According to r2SCAN+U, a (01-15)-oriented TaFeMn2O6 surface (No. 146) has a surface energy of 1.25 J/m².
At the r2SCAN+rVV10 level, a (210)-oriented elpasolite cesium sodium yttrium fluoride surface shows a surface energy of 0.54 J/m².
According to r²SCAN, a (101)-oriented CdAg2SiSe3S surface (No. 1) has a surface energy of 0.33 J/m².
At the r²SCAN level, a (120)-oriented MoMg3N4 surface (No. 31) shows a surface energy of 1.33 J/m².
According to r2SCAN+rVV10, a (20-1)-oriented NbTa2Te6 surface (No. 12) has a surface energy of 0.22 J/m².
At the r²SCAN level, a (121)-oriented Ag3NaO2 surface (No. 72) shows a surface energy of 0.77 J/m².
At the r2SCAN+rVV10 level, a (100)-oriented PdSe2I6 surface (No. 2) shows a surface energy of 0.15 J/m².
According to r²SCAN, a (10-10)-oriented ZnSr3Sb2O9 surface (No. 164) (remark: may be polar) has a surface energy of 1.69 J/m².
According to r²SCAN, the (11-2) surface of Ni4Pt5 (C2/m) has a surface energy of 1.84 J/m².
According to r2SCAN+rVV10, a (010)-oriented ordered ZnSnAs1.5P0.5 surface (No. 5) has a surface energy of 0.95 J/m².
According to r²SCAN, a (100)-oriented Th3Si2 surface (No. 127) has a surface energy of 1.52 J/m².
According to r²SCAN, the (111) surface of SrLaMgRuO6 (Pc) has a surface energy of 1.41 J/m².
At the r²SCAN level, a (211)-oriented In2GeSe surface (No. 122) shows a surface energy of 0.54 J/m².
At the r2SCAN+rVV10 level, a (110)-oriented ordered HgSe0.25S0.75 surface (No. 31) (remark: perhaps lowered by a distortion) shows a surface energy of 0.29 J/m².
According to r2SCAN+rVV10, a (11-2)-oriented AsSeS surface (No. 12) has a surface energy of 0.13 J/m².
According to r2SCAN+rVV10, a (110)-oriented ZrAsS surface (No. 129) has a surface energy of 0.73 J/m².